hexagonal CuTlSe [P6₃/mmc, #194], constrained to the KCuSe lattice by r²SCAN -> average distance from each atom to its closest neighbor 2.735 Å, mean distance d_avg of the 12 nearest atoms from the Tl site 3.404 Å